monoclinic Na₃Cr₂USe₆ (C2/m) by DFT (r2SCAN) → saturation magnetisation μ_0M_s 0.38 T, spin polarization at the Fermi level 100 %
TiPdSb (Pnma) by DFT (r2SCAN) → saturation magnetisation μ_0M_s 0.21 T, spin polarization at the Fermi level 88 %